Computed values

| compound | system | theory | remark | thermochemical threshold energy at 0 K [eV] |
|---|---|---|---|---|
| gas-phase ion-pair formation e⁻ + Ga(OEt)2 → Ga(OEt)⁺ + OEt⁻ + e⁻ | - | PBE0-D3(BJ)//ωB97X-D3(BJ) | not checked against measurements | 8.68 |
| electron-induced fragmentation of gas-phase AlI into I⁺, a neutral aluminum atom and 2 outgoing electrons | - | B2GP-PLYP-D3(BJ)//ωB97X-D3(BJ) | not checked against measurements | 13.97 |
| the gas-phase dissociative ionization e⁻ + SiH2(NEt2) → SiH(NEt2) + H⁺ + 2 e⁻ | - | PBE0-D3(BJ)//ωB97X-D3(BJ) | not checked against measurements | 15.85 |
| electron-attachment-induced fragmentation of vapor-phase MoHCl into MoH⁻ and neutral Cl | - | B2GP-PLYP-D3(BJ)//ωB97X-D3(BJ) | not checked against measurements; a ground state's spin is unsure; spin-contaminated | 3.51 |
| appearance of O⁺ from gaseous RuO(OH) under electron impact (co-products: Ru(OH) + 2 e⁻) | - | B2GP-PLYP-D3(BJ)//ωB97X-D3(BJ) | not checked against measurements; a ground state's spin is unsure | 19.18 |
| dissociative electron capture by Pt(PF₃) in the gas phase to form Pt⁻ and PF₃ | - | PBE0-D3(BJ)//ωB97X-D3(BJ) | not checked against measurements; includes a large, rough spin-orbit shift | 1.00 |
| gas-phase dissociative electron attachment e⁻ + ZnEt(NiPr2) → ZnEt⁻ + NiPr2 | - | PBE0-D3(BJ)//ωB97X-D3(BJ) | not checked against measurements | 2.20 |
| electron-attachment-induced cleavage of vapor-phase SOCl into neutral SCl and the atomic oxygen anion | - | CCSD(T)//ωB97X-D3(BJ) | not checked against measurements | 3.30 |
| gas-phase ion-pair formation e⁻ + Ru(allyl)I → RuI⁻ + allyl⁺ + e⁻ | - | r2SCAN-D4//ωB97X-D3(BJ) | not checked against measurements | 9.86 |
| electron-attachment-induced cleavage of vapor-phase BCl₃(NH₃) into neutral BCl₂(NH₃) and the atomic chlorine anion | - | r2SCAN-D4//ωB97X-D3(BJ) | not checked against measurements | 1.23 |
| electron-attachment-induced fragmentation of vapor-phase CF₃I into CF₃⁻ and neutral I | - | ωB97M-V//ωB97X-D3(BJ) | not checked against measurements | 0.43 |
| polar dissociation of an isolated RuH(CO)₄ molecule to Ru(CO)₄⁺ and H⁻ by electron impact | - | ωB97M-V//ωB97X-D3(BJ) | not checked against measurements; far from the other functionals | 8.80 |
| the gas-phase dissociative ionization e⁻ + EtCpH → C5H5⁺ (SMILES [C]1=CC=CC1) + C2H5 + 2 e⁻ | parent molecule: 1-ethylcyclopentadiene | CCSD(T)//ωB97X-D3(BJ) | a ground state's spin is unsure | 12.84 |
| appearance of O⁺ from gaseous IrOCl₄ under electron impact (co-products: IrCl₄ + 2 e⁻) | - | CCSD(T)//ωB97X-D3(BJ) | not checked against measurements; some of this molecule's thresholds have a large triples correction | 16.63 |
| gas-phase ion-pair formation e⁻ + AsH(tBu) → As(tBu)⁺ (rearranged) + H⁻ + e⁻ | - | ωB97M-V//ωB97X-D3(BJ) | not checked against measurements | 9.90 |
| the gas-phase dissociative electron attachment e⁻ + BH3(py) → BH2(py)⁻ + H | py: pyridine | ωB97M-V//ωB97X-D3(BJ) | not checked against measurements | 2.55 |